Calculated properties

At the r2SCAN+rVV10 level, HfTe4 [P2_1/m] shows a bulk modulus of 24 GPa.
At the r2SCAN+rVV10 level, wurtz-kesterite Cu2ZnGeS4 shows a bulk modulus of 86 GPa.
According to DFT-r2SCAN, MgZr15Si16 [Cm] has a bulk modulus of 143 GPa.
According to DFT-PBEsol, Sc4TiN5 [Immm] has a bulk modulus of 230 GPa.